Calculated properties

According to HISS, C on O's site near the interface of amorphous HfO2 on amorphous In3GaZn2O8 (6.4 Å into the amorphous In3GaZn2O8 from interface 2) (remark: one site in one model; the glass itself may hold the carrier; includes a wider rearrangement of the stack; the same calculation in HSE06 missed its lab check) has a (+6/+4) charge transition level above the VBM of amorphous In3GaZn2O8 of 2.71 eV.